Within ωB97X-D3(BJ), the gas-phase silylation Co(EtCp)2 + SiH4 → Co(EtCp)(SiH3) + EtCpH (EtCpH: 1-ethylcyclopentadiene) is found to have a d(Co-C) for the reacting bond of reactant 1 of 2.08 angstrom, a Mayer bond order (MBO) of the reactive Co–C bond in the first reactant of 2.16, a Hirshfeld partial charge on the Co atom of the first reactant of 0.11 e, a H–Si interatomic distance for the bond undergoing reaction in the second reactant of 1.48 angstrom and a Mayer bond order of the second reactant's reacting hydrogen–silicon bond of 0.96.